First-principles data

Formula & Symmetry & System & Theory & Remark & Result \\
\hline
monoclinic CaTiCd₄Sb₄ & P2/m & -1.2% axial strain in the [010] direction & PET-OMat-S (machine-learned potential) & - & strain energy 0.310 meV atom⁻¹; applied uniaxial stress (σ > 0 for tension) -0.261 GPa \\
AgCd2AlS4 & Pmn21 & +1% biaxial strain in the (001) plane & GGA-PBE & doubtful: it includes the strain energy of another functional's geometry & strain energy -4.535 meV atom⁻¹ \\
SiO2 & C2221 & -2% biaxial strain in the (001) plane & GGA-PBE & - & strain energy 2.550 meV atom⁻¹; average in-plane normal stress (+ tensile, − compressive) -1.385 GPa \\
orthorhombic Nb₂O₅ & Pmm2 & (010) in-plane biaxial strain of -0.8% & PET-OMat-S (machine-learned potential) & - & strain energy 2.114 meV atom⁻¹; average in-plane normal stress (+ tensile, − compressive) -3.349 GPa \\